Simulation summary

Calculations on the reaction Ru(tmm)(CO)3 → Ru(tmm)(CO)2* + CO (Ru(tmm)(CO)3 = tricarbonyl(trimethylenemethane)ruthenium) at a full inhibitor layer of trimethoxy(phenyl)silane (bound by SiPh(OMe)3 + H* → SiC8H11O2* + CH4O; 2.1 per nm²), less one molecule per cell, on amorphous SiO₂ with 4.1 OH per 100 Å² of surface (cell footprint 1.45 nm², gas pressure set to 10 Pa) with transition-state theory on ωB97M-V//r²SCAN+rVV10 (remark: not checked against measurements; an unconfirmed saddle; one patch of a glass that a learned potential made; the reference layer relaxed to a lower form; the slab has a lower form; with estimated vibrations) yield a log10 of the net rate per site in s⁻¹ at 150 °C, ignoring competing reactions of -12.2, a log10 of the net rate per site in s⁻¹ at 250 °C, ignoring competing reactions of -10.2 and a log10 of the net rate per site in s⁻¹ at 350 °C, ignoring competing reactions of -8.8.
Calculations on gaseous SiCl3(OtBu) with PBE0-D3(BJ) yield a μ of 2.78 D, an orbital energy of the HOMO of -8.73 eV, a calculated HOMO–LUMO gap of 8.34 eV, an E_ZPE of 347.8 kJ/mol, a standard molar entropy at 298 K of 455 J/(mol K) and a calculated harmonic wavenumber of the strongest IR absorption band of 1117 cm^-1.
Calculations on one impact of a neutral 25 eV Ar atom on rearranged configuration of F- and NH-bearing amorphous Si₃N₄ (incidence: normal, impact parameters: 0.33 Å (H, 1.0 Å deep) and 0.78 Å (N, 1.8 Å deep), slab temperature: 0 K, depth origin: topmost host atom, positive downward) with r²SCAN molecular dynamics (remark: the total energy wasn't well conserved; one trajectory, not a mean; a learned potential made the glass) yield a slab kinetic energy at 1.2 fs of 0.00 eV, a slab kinetic energy at 7.1 fs of 0.00 eV, a slab kinetic energy at 13 fs of 0.03 eV, a slab kinetic energy at 19.1 fs of 1.28 eV, a slab kinetic energy at 23.4 fs of 3.66 eV and a slab kinetic energy at 26.9 fs of 6.09 eV.
Calculations on the reaction Nb(CH2)(CH3)2Cl2* → Nb(CH3)2Cl2* + CH2* on Si-terminated NbSi2(10-12) with harmonic transition-state theory on RPBE//rev-vdW-DF2 (remark: a bond is so stretched that an adsorbate may be little more than its pieces; the barrier may be far too high, as the path may not begin at the reactant's lowest pose) yield a log10 of the forward rate constant in s⁻¹ at 200 °C of -2.3, a log10 of the forward rate constant in s⁻¹ at 300 °C of 0.3 and a log10 of the forward rate constant in s⁻¹ at 400 °C of 2.2.
Calculations on an In atom (bonded to 6 O at 2.10 to 2.34 Å) in amorphous InGaZnO_x (In/Ga/Zn molar ratio 1/3/6) (sample 1, generated by quenching, no defect introduced) with HSE06 on r²SCAN geometries (remark: such values missed their lab check, which had only other elements; a learned potential made the glass) yield a QCC C_Q for In-115 of -172 MHz.
Calculations on a Zn atom (bonded to 4 O; 3.52 Å from the defect) at an O vacancy holding one H (charge +1; as H on metal; the missing O was bonded to 2 Ga and 1 Zn; nearest metals Ga at 1.8 Å, Ga at 2.1 Å, Ga at 3.2 Å, Zn at 3.4 Å and Zn at 3.4 Å) in amorphous InGaZnO_x (In/Ga/Zn molar ratio 1/1/2) with r2SCAN (remark: such values missed their lab check; a learned potential made the glass; includes a lasting rearrangement of the glass) yield an electric quadrupole interaction constant C_Q(⁶⁷Zn) of -18.2 MHz and a η_Q of 0.04.
Calculations on gaseous Ni(C2Me2)(CO)3 (name: (2-butyne)tricarbonylnickel) with binary-encounter-Bethe (BEB) theory on Hartree-Fock orbitals with an ωB97M-V threshold (remark: not checked against measurements; its ionization threshold is unsure; Hartree-Fock's electronic state may differ from DFT's) yield a Maxwell-averaged electron ionisation rate coefficient ⟨σv⟩ at T_e = 2 eV of 4.4e-16 m³/s, a Maxwell-averaged electron ionisation rate coefficient ⟨σv⟩ at T_e = 3 eV of 2.9e-15 m³/s, a Maxwell-averaged electron ionisation rate coefficient ⟨σv⟩ at T_e = 5 eV of 1.8e-14 m³/s and a Maxwell-averaged electron ionisation rate coefficient ⟨σv⟩ at T_e = 10 eV of 1e-13 m³/s.
Calculations on an isolated 0.64 nm thick (110) slab of IrAl (Pm3̄m, No. 221) (3 monolayers) with PBEsol on rescaled r²SCAN geometries (remark: this method missed its lab check on elements' work functions) yield a Φ of 5.12 eV.
Calculations on a surface Al atom (bonded to 3 N, and to Ru of the adsorbate; 0.2 Å below the adsorbate-free surface's top heavy atom; one of 2 alike) beside intact adsorbed RuCp2 on clean AlN(101̄0) (1.08 nm⁻² coverage) with HSE06 ΔSCF on r²SCAN+rVV10 geometries (remark: its lab check passed, but had no case like this; partly dissociated, with a bond stretched by over 18%; its calibration, in a metal, may not carry over) yield a BE(Al 2p3/2) relative to E_vac of the surface prior to adsorption (single-line experimental calibration) of 78.24 eV.
With HISS, we obtain for the N-for-O substitution in amorphous In-Ga oxide with 3 In to every 1 Ga (O site with Ga–O = 1.85 Å and In–O = 2.17, 2.31, 2.32 Å before defect formation) (remark: a learned potential made the glass; not checked against measurements, and a related check on crystals missed; a single hole may be bound too weakly; one site in one model; includes a lasting rearrangement of the glass) a charge-state transition level (0/+) under the CBM of 1.02 eV, a charge-state transition level (-/0) under the CBM of 0.88 eV, a charge-state transition level (0/+) referenced to the VBM of 2.16 eV and a charge-state transition level (-/0) referenced to the VBM of 2.30 eV.
With ωB97M-V/SMD//B3LYP-D4, we obtain for the splitting of GeCl(OH)₂-OGeH₃ (GeO₂ model cluster) at the Ge–O bond by H₂O₂ (its O–O bond remaining unbroken) under aqueous conditions (with 3 extra explicit water molecules and 1 M etchant, via an associative route) (remark: this method missed its lab check) a Gibbs free energy of association of the separated reactants into the reactant complex at 25 °C of 17.6 kJ/mol, a Gibbs free energy of the first transition state (Ge-O bond formation and H transfer) relative to the separated reactants at 25 °C of 42.5 kJ/mol, a free energy of intermediate 1 (adduct) at 25 °C with respect to the separated reactants of 38.1 kJ/mol, a TS2 free energy referenced to the free reactants (H-transfer step, T = 25 °C) of 41.7 kJ/mol, a relative Gibbs energy of the adduct INT2 (25 °C, separated reactants as zero) of 32.8 kJ/mol and a TS3 free energy vs. free reactants (Ge-O bond rupture, 25 °C) of 48.8 kJ/mol.
With PBE0-D3(BJ)//ωB97X-D3(BJ), we obtain for the gas-phase dissociative ionization e⁻ + SbMe2(NHMe) → SbMe2⁺ + NHMe + 2 e⁻ (remark: not checked against measurements) a thermodynamic energy threshold E_thr at 0 K of 9.89 eV.
With LAK on r²SCAN geometries, we obtain for an O atom (bonded to 3 Ga; 2.85 Å from the defect) at an O vacancy holding one H (charge +1; as H on metal; the missing O was bonded to 3 Ga; nearest metals Ga at 1.9 Å, Ga at 2.1 Å, Ga at 2.3 Å, In at 3.0 Å and Ga at 3.4 Å) in amorphous indium-gallium oxide (1:5 In:Ga) (remark: such values missed their lab check; a learned potential made the glass) a ¹⁷O quadrupole coupling constant (C_Q) of 4.56 MHz.
Calculations on a Hf atom (in Cl2Hf; bonded to 2 Cl, and to 3 Si of the surface) of reacted HfCl4 (split into Cl2Hf (on Si) and 2 × Cl (on Si)) on bare (100)-oriented silicon surface with asymmetric dimers in a primitive (2×2) pattern (0.85 nm⁻² coverage) with r²SCAN ΔSCF on r²SCAN+rVV10 geometries (remark: not checked against measurements; other products may be lower; less sure for a transition metal in a compound) yield an initial-state component of the Hf 4f7/2 binding energy shift with respect to Hf coordinated by 4 Cl atoms in gaseous HfCl₄ of -0.70 eV.
Calculations on electron-impact ion-pair formation from gas-phase MoF₃ giving MoF₂⁺ and F⁻ with ωB97M-V//ωB97X-D3(BJ) (remark: not checked against measurements) yield a thermodynamic energy threshold E_thr at 0 K of 10.78 eV.
With rev-vdW-DF2, we obtain for solid Rh(C15H21Si) (C15H21Si has SMILES CC1=C(C)C(C[Si](C)(C)c2ccc[cH-]2)=C1C) (molecular crystal, space group P-1, 4 formula units per primitive cell, hypothetical packing copied from the Co analogue) a dens. of 1.517 g/cm^3.
With ωB97M-V/SMD//B3LYP-D4, we obtain for the ring opening of SiH₂(SiH₂)₄ (an amorphous Si cluster model) by HF₂⁻ in aqueous solution at the Si-Si bond of SiH₂-SiH₂ (with 3 extra explicit water molecules and 1 M etchant, via an associative route) (remark: this method missed its lab check) an E_el(reactant complex) − E_el(separated reactants) of -28.6 kJ/mol, an electronic energy of TS1 (Si–F bond formation and 2 H transfers) relative to the separated reactants of 6.3 kJ/mol, an electronic energy of INT1 (adduct) relative to the isolated reactants of -8.7 kJ/mol, an electronic energy ΔE of intermediate 2 (after bond scission, with a new group bound to the centre) referenced to the free reactants of 21.8 kJ/mol and an electronic energy change from the isolated reactants to the product complex of -131.9 kJ/mol.
With rev-vdW-DF2, we obtain for SiH₃ adsorbed on the Ru(0001) surface precovered with 11.8 × 10^14 O atoms/cm² (surface cell area 1.02 nm²) a net atoms-in-molecules (AIM) charge of the adsorbate of 0.32 e, a ΔΦ_ads of -0.41 eV and a largest harmonic frequency of the adsorbed species of 2158 cm^-1.
Calculations on a vacancy on an O site in an W(110)/a-HfO₂/W(110) stack enriched by 6.2 O atoms per square nanometre (4-fold Hf-coordinated site in a-HfO₂, 3.6 Å from the electrode's outermost plane at interface 2, 8.8×10¹³ cm⁻²) with r2SCAN (remark: one site in one model) yield a Bader electron transfer from the defect to the electrode of -0.02 and a minimum Hf–Hf separation across the vacancy of 3.26 Å.
With LDA, we obtain for a 3-layer stack of WS2 in AbA CaC AbA stacking (sites lettered from the bottom, anions in capitals, doped by two symmetric gates, carriers at 300 K, atoms held fixed) (remark: not checked against measurements) a fraction of carriers in layer 1 from the bottom at a hole density of 3×10¹³ cm⁻² of 0.25, a fraction of carriers in layer 2 from the bottom at a hole density of 3×10¹³ cm⁻² of 0.51, a fraction of carriers in layer 3 from the bottom at a hole density of 3×10¹³ cm⁻² of 0.25, a fraction of carriers in layer 1 from the bottom at a hole density of 1×10¹³ cm⁻² of 0.23, a fraction of carriers in layer 2 from the bottom at a hole density of 1×10¹³ cm⁻² of 0.54 and a fraction of carriers in layer 3 from the bottom at a hole density of 1×10¹³ cm⁻² of 0.23.
Calculations on the gas-phase dissociative ionization e⁻ + Ge(OH)(acac) → Ge(acac)⁺ + OH + 2 e⁻ (acac: acetylacetonato) with PBE0-D3(BJ)//ωB97X-D3(BJ) (remark: not checked against measurements) yield a thermodynamic energy threshold E_thr at 0 K of 9.74 eV.
Calculations on a Si dangling bond (backed by two Si and one Ge) near the interface of HfO2/SiO2 on Si0.75Ge0.25(001) strained to Si (0.5 Å into the Si0.75Ge0.25 from interface 1, the upper (001) face of Si0.75Ge0.25 against SiO2, Fermi level at the VBM of Si0.75Ge0.25, against H2 molecules) with r2SCAN (remark: one site in one model; not checked against measurements) yield a defect formation energy from the H-passivated site, charge state +1 of 1.40 eV, a defect formation energy from the H-passivated site, charge state 0 of 1.14 eV and a defect formation energy from the H-passivated site, charge state -1 of 1.48 eV.
Calculations on the gas-phase reaction La(mmp)3 → La(mmp)2 + mmp (mmp: 1-methoxy-2-methyl-2-propoxo) with ωB97M(2)//PBE0-D3(BJ) (remark: not checked against measurements; the functionals disagree widely) yield a BDE at 298 K of 524.3 kJ/mol.
With CCSD(T)//ωB97X-D3(BJ), we obtain for gaseous CoH(CO)3 (name: tricarbonylhydridocobalt) (remark: not checked against measurements; a large triples correction) an IP_vert of 7.96 eV and an ionization energy (adiabatic) of 7.82 eV.
With r²SCAN + T-matrix and Boltzmann transport, we obtain for a cobalt-for-gallium substitution in ZnInGaO₄ (R3m, No. 160) (ordered supercell, charge state 0, 2 unpaired spins, isotropic average) (remark: this method missed its lab check; leaves out scattering by the defect's spin or reorientation; the real, disordered material conducts heat much less well) a lattice thermal conductivity at 300 K for a defect concentration of 1 × 10¹⁷ cm⁻³ of 24.8 W m-1 K-1, a phononic thermal conductivity at 300 K with 1 × 10¹⁸ defects per cubic centimeter of 24.8 W m-1 K-1, a lattice heat conductivity for 1 × 10¹⁹ defects per cubic centimeter at 300 K of 24.7 W m-1 K-1, a κ_ph (T = 300 K, N_def = 1 × 10²⁰ cm⁻³) of 24.3 W m-1 K-1 and a κ_ph (T = 300 K, n_def = 1 × 10²¹ cm⁻³) of 21.5 W m-1 K-1.
With B3LYP-D4/C-PCM, we obtain for the third intermediate in the aqueous cleavage of the Si-N bond of SiF3-NHSiH3 (a cluster model of silicon nitride) by water (helped by H2PO4⁻) (3 further explicit waters, etchant at 1 mol/L, associative path; at this point: adduct) a length of the Si–N bond to the leaving group of 1.962 Å.
With r²SCAN-D4//ωB97X-D3(BJ), we obtain for the gas-phase dissociation TiF4(NH3) → TiF4 + NH3 (remark: not checked against measurements) a D_0 of 0.76 eV.
With transition-state theory on r²SCAN+rVV10, we obtain for the reaction O-H* + Ru(tmm)(CO)3 → O-Ru(CO)3(tmm·H)* (Ru(tmm)(CO)3 = tricarbonyl(trimethylenemethane)ruthenium) at a full inhibitor layer of bis(dimethylamino)dimethylsilane (bound by SiMe2(NMe2)2 + H* → SiC4H12N* + C2H7N; 1.9 per nm²) on disordered RuO2 layer on Ru(0001), with 3.8 OH per nm² (a model of ruthenium's native oxide) (1.57 nm² cell, gas at 10 Pa) (remark: not checked against measurements; from a constrained structure, not a true saddle; one patch of a glass that a learned potential made; the true top may be higher; with estimated vibrations) an Arrhenius activation energy of the reaction from the adsorbed state at 250 °C of 1.48 eV, a log10 of the frequency factor for reaction of the adsorbed molecule in s⁻¹ at 250 °C of 12.4, a log10 of the rate constant from the adsorbed state in s⁻¹ at 250 °C of -1.8 and a log10(r_fwd / s⁻¹) per site at 250 °C, reverse reaction neglected of -9.9.
Calculations on an O atom (bonded to 3 In and 1 Ga; 3.44 Å from the defect) at an O vacancy (charge 0; the missing O was bonded to 1 In, 1 Ga and 2 Zn; nearest metals Ga at 1.7 Å, In at 1.8 Å, Zn at 1.9 Å, Zn at 2.8 Å and Zn at 2.9 Å) in amorphous InGaZnO_x (In/Ga/Zn molar ratio 5/1/6) with r2SCAN (remark: such values missed their lab check; a learned potential made the glass; the sign means little, as η is near 1) yield a ¹⁷O quadrupole coupling constant (C_Q) of -1.48 MHz and a η_Q of 0.92.
With HSE06 on r²SCAN geometries, we obtain for an In atom (bonded to 5 O at 2.06 to 2.22 Å) (the lower in coupling of 2 such) in amorphous In₂O₃ (a-In₂O₃) (sample 3, generated by quenching, no defect introduced) (remark: such values missed their lab check, which had only other elements; a learned potential made the glass) a QCC C_Q for In-115 of -225 MHz.
Calculations on a-HfO₂/a-InGaZn₄O₇ interface with a nearby oxygen vacancy (0.1 Å into the amorphous InGaZn4O7 from interface 2, total charge +2, reaction: H in the O vacancy + H on a nearby anion → the vacancy + H2) with HISS + transition-state theory with a kT/h prefactor (remark: one path at one site in one model; not checked against measurements) yield a log10 of the ZPE-corrected forward rate constant in s⁻¹ at 125 °C of -0.3 and a log10 of the ZPE-corrected forward rate constant in s⁻¹ at 400 °C of 5.3.
Calculations on a vacuum-separated Hf₀.₅Zr₀.₅O₂ (001) slab containing 6 cation layers and constructed from the monoclinic structure (space group P21/c) (Hf and Zr ordered on alternating planes, unpassivated) with HSE06 on r²SCAN+rVV10 geometries (remark: this method missed its lab check; the k-mesh can miss a band edge) yield a bulk-based ionization potential (IP) of the surface with higher E_vac of 8.43 eV and an ionization energy from the bulk VBM at the surface with the lower vacuum level of 8.33 eV.